First-principles data

Calculations on Hf3S6Se2Zr (Cm, no. 8) (+2.4% (100) biaxial strain) with PBE+D3(BJ) yield an energy relative to the unstrained cell of 11.43 meV/atom and a mean in-plane stress, positive in tension of 3.440 GPa. Calculations on ilmenite-type MnO3Ti (under biaxial strain of -4.5% in the (0001) plane, other dimensions fixed) with rigid-ion Morse (force field) yield an energy relative to the unstrained cell of 64.75 meV/atom and a mean in-plane stress, positive in tension of -22.62 GPa. With PET-MAD-S 1.6 (machine-learned potential), we obtain for IrPt3Si4 (Pm) (+2.4% biaxial strain in the (010) plane, other dimensions held) an energy relative to the unstrained cell of 20.81 meV/atom and a mean in-plane stress, positive in tension of 8.951 GPa. With PET-OMat-S (machine-learned potential), we obtain for a free-standing 2D crystal of GaInSSe (uniaxial strain of -1% parallel to the shortest primitive vector) an energy relative to the unstrained cell of 0.566 meV/atom and a uniaxial stress, positive in tension of -0.555 N/m. With SevenNet-0+D3(BJ) (machine-learned potential), we obtain for a free-standing 2D crystal of OPb (uniaxially strained by +2% along a shortest lattice vector, transverse dimensions unchanged) an energy relative to the unstrained cell of 2.024 meV/atom and a uniaxial stress, positive in tension of 0.965 N/m. Calculations on ZrO2 (P42/nmc) (+0.75% biaxial strain in the (110) plane) with DFT-PBE yield an energy relative to the unstrained cell of 1.175 meV/atom and a mean in-plane stress, positive in tension of 2.542 GPa. Calculations on Dion–Jacobson layered perovskite CsLaNb2O7 (ε_[100] = +2%, uniaxial) with PET-MAD-S 1.6 (machine-learned potential) yield an energy relative to the unstrained cell of 3.739 meV/atom and a uniaxial stress, positive in tension of 3.844 GPa. Calculations on ordered ZnS0.5Se0.5 (P-4m2, no. 115) (under biaxial strain of +3% in the (100) plane, other dimensions fixed) with Stillinger-Weber (force field) yield an energy relative to the unstrained cell of 22.23 meV/atom and a mean in-plane stress, positive in tension of 5.271 GPa. Calculations on cristobalite-like AsBO4 (ε_[110] = +2%, uniaxial) with PET-OMAD-S+D3(BJ) (machine-learned potential) yield an energy relative to the unstrained cell of 1.221 meV/atom and a uniaxial stress, positive in tension of 1.569 GPa. Calculations on CoFe2Ni (P4/mmm, no. 123) (sheared by +3% between the [001] and [100] axes) with EAM (force field) yield an energy relative to the unstrained cell of 3.760 meV/atom and a shear stress of 3.494 GPa. With PET-OMAD-S (machine-learned potential), we obtain for chalcopyrite AgGaS2 (I-42d) (+2% biaxial strain in the (001) plane) an energy relative to the unstrained cell of 3.191 meV/atom and a mean in-plane stress, positive in tension of 1.087 GPa. With DFT-PBE, we obtain for CaO6Ta2 (P4_2/mnm, no. 136) (under biaxial strain of +2.4% in the (100) plane, other dimensions fixed) (remark: doubtful) an energy relative to the unstrained cell of 17.44 meV/atom. With PET-OMAD-S (machine-learned potential), we obtain for CNaO2 (P2_1/c, no. 14) (uniaxially strained by +1% along [010], zero transverse strain) an energy relative to the unstrained cell of 0.356 meV/atom and a uniaxial stress, positive in tension of 0.962 GPa. With CHGNet 0.3.0 (machine-learned potential), we obtain for ordered W0.5Mo0.5 (Cmme, no. 67) (+1% (100) biaxial strain) an energy relative to the unstrained cell of 2.734 meV/atom and a mean in-plane stress, positive in tension of 2.625 GPa. Calculations on CuAu-ordered In0.5Ga0.5Sb (P-4m2, no. 115) (-4.5% (110) biaxial strain) with PBE+D3 yield an energy relative to the unstrained cell of 30.40 meV/atom and a mean in-plane stress, positive in tension of -3.495 GPa. Calculations on SnO (Pmn21) (+1.8% shear strain between [001] and [100]) with rev-vdW-DF2 yield an energy relative to the unstrained cell of 0.450 meV/atom and a shear stress of 0.393 GPa. With DFT (r2SCAN), we obtain for HfSe2 (P2_1/c, no. 14) (+2% (100) biaxial strain) an energy relative to the unstrained cell of 9.108 meV/atom and a mean in-plane stress, positive in tension of 3.077 GPa. Calculations on MgN2Sn (R3m, no. 160) (+2% (11-20) biaxial strain) with PET-MAD-S 1.6 (machine-learned potential) yield an energy relative to the unstrained cell of 8.600 meV/atom and a mean in-plane stress, positive in tension of 4.897 GPa. Calculations on Sb2Te3 (Pnma) (-2.4% uniaxial strain along [001]) with PBE+D3(BJ) yield an energy relative to the unstrained cell of 2.243 meV/atom and a uniaxial stress, positive in tension of -0.922 GPa. With EAM (force field), we obtain for L12 AuCu3 (under biaxial strain of +1.6% in the (001) plane, other dimensions fixed) an energy relative to the unstrained cell of 8.548 meV/atom and a mean in-plane stress, positive in tension of 6.286 GPa. With DFT-PBEsol, we obtain for ordered Sn0.5Si0.5O2 (C2/m, no. 12) (+2% (100) biaxial strain) an energy relative to the unstrained cell of 2.831 meV/atom and a mean in-plane stress, positive in tension of 1.159 GPa. With DFT (LDA), we obtain for TaNbP2 (C2) (+1% biaxial strain in the (010) plane) an energy relative to the unstrained cell of 3.995 meV/atom and a mean in-plane stress, positive in tension of 4.157 GPa. Calculations on LiNbO3-type GeO3Zn (+2% (0001) biaxial strain) with PET-MAD-S 1.6 (machine-learned potential) yield an energy relative to the unstrained cell of 11.55 meV/atom and a mean in-plane stress, positive in tension of 9.483 GPa. Calculations on MgO3Zr (Cm, no. 8) (-2.4% (001) biaxial strain) with rigid-ion Morse (force field) yield an energy relative to the unstrained cell of 12.21 meV/atom and a mean in-plane stress, positive in tension of -6.831 GPa.